Measurements on Sn (I41/amd) find a mean surface energy of 0.685 J/m² (solid-vapour, at the melting point). When the (101) surface of bct Sn (I4/mmm) (7.7 Å film) is calculated with WC (remark: doubtful: it includes the strain energy of another functional's geometry), the specific surface energy is 0.44 J m⁻². When the (010) surface of InGaAl3Sb5 (Cm) (8.8 Å film) is calculated with PET-OMat-S+D3(BJ) (machine-learned potential), the specific surface energy is 0.68 J m⁻². When the (010) surface of monoclinic As3 Ga1 In4 Sb2 (No. 8) (8.7 Å film) is calculated with r²SCAN+SOC (remark: doubtful: it includes the strain energy of another functional's geometry), the specific surface energy is 0.47 J m⁻². We ran PBEsol+D3 on the (100) surface of orthorhombic Hg4 Se2 Te3 Zn1 (No. 44) (6.6 Å film) (remark: doubtful: it includes the strain energy of another functional's geometry) and found that its specific surface energy is 0.45 J m⁻². We ran DFT (PBEsol) on the (110) surface of VRuRhZn (F-43m) (8.4 Å film) and found that its specific surface energy is 2.53 J m⁻². We ran r²SCAN+SOC on the (110) surface of orthorhombic Au1 La3 Rh1 (No. 63) (11.7 Å film) (remark: doubtful: it includes the strain energy of another functional's geometry) and found that its specific surface energy is 0.92 J m⁻². When the (001) surface of tetragonal C4 Nb1 Ta4 (No. 87) (6.7 Å film) is calculated with HISS+SOC (remark: doubtful: it includes the strain energy of another functional's geometry), the specific surface energy is 2.02 J m⁻². When the (001) surface of orthorhombic CaNbO3 (5.5 Å film) is calculated with r2SCAN meta-GGA, the specific surface energy is 1.31 J m⁻². We ran DFT-LDA on the (010) surface of monoclinic Ag1 Ba1 La1 S3 (No. 11) (8.5 Å film) (remark: doubtful: it includes the strain energy of another functional's geometry) and found that its specific surface energy is 0.88 J m⁻². When the (11-20) surface of hexagonal LaScO3 (lanthanum scandium oxide) (No. 187) (11.9 Å film) is calculated with MACE-MPA-0 (machine-learned potential), the specific surface energy is 1.72 J m⁻². When the (110) surface of NbW2Mo (F-43m) (11.2 Å film) is calculated with HSE12 (remark: doubtful: it includes the strain energy of another functional's geometry), the specific surface energy is 3.47 J m⁻². When the (101) surface of tetragonal Cu1 Ni1 Zr4 (No. 124) (6.0 Å film) is calculated with DFT (PBEsol), the specific surface energy is 1.92 J m⁻². We ran DFT-LDA on the (11-20) surface of trigonal C1 Ge2 Si3 (No. 156) (3.6 Å film) (remark: doubtful: it includes the strain energy of another functional's geometry) and found that its specific surface energy is 0.67 J m⁻². When the (101) surface of tetragonal Rh1 Ru1 Zr4 (No. 123) (12.5 Å film) is calculated with OFR2 (remark: doubtful: it includes the strain energy of another functional's geometry), the specific surface energy is 2.04 J m⁻². We ran HSE06 hybrid DFT on the (0001) surface of rhombohedral Cu2 Ni1 Sn4 (No. 166) (8.8 Å film) (remark: doubtful: it includes the strain energy of another functional's geometry) and found that its specific surface energy is 0.81 J m⁻². When the (001) surface of orthorhombic Ag1 Ba1 Mg1 (No. 62) (4.5 Å film) is calculated with DFT (PBEsol), the specific surface energy is 0.54 J m⁻². We ran r2SCAN meta-GGA on the (100) surface of tetragonal Bi1 La2 Sb1 Sc2 (No. 107) (4.5 Å film) and found that its specific surface energy is 1.00 J m⁻². When the (11-20) surface of rhombohedral Ba1 La3 (No. 166) (11.2 Å film) is calculated with r2SCAN meta-GGA, the specific surface energy is 0.62 J m⁻². We ran PBEsol+D3(BJ) on the (010) surface of monoclinic Br1 O2 Sr1 Tl1 (No. 11) (8.7 Å film) (remark: doubtful: it includes the strain energy of another functional's geometry) and found that its specific surface energy is 0.61 J m⁻². When the (010) surface of orthorhombic Co3 Ir1 Ru1 (No. 44) (3.5 Å film) is calculated with BEEF-vdW (remark: doubtful: it includes the strain energy of another functional's geometry), the specific surface energy is 2.54 J m⁻². When the (100) surface of tetragonal Cr1 Mo1 W1 (No. 129) (4.6 Å film) is calculated with DFT-LDA (remark: doubtful: it includes the strain energy of another functional's geometry), the specific surface energy is 3.86 J m⁻². We ran PET-MAD-S 1.6 (machine-learned potential) on the (10-11) surface of rhombohedral Ir2 Pt1 Sc4 (No. 166) (3.8 Å film) and found that its specific surface energy is 1.59 J m⁻². When the (101) surface of tetragonal Ag1 Cu4 (No. 123) (10.6 Å film) is calculated with EAM (force field), the specific surface energy is 1.30 J m⁻². We ran r2SCAN meta-GGA on the (10-11) surface of trigonal Mg1 N2 Zn2 (No. 164) (12.8 Å film) and found that its specific surface energy is 1.14 J m⁻².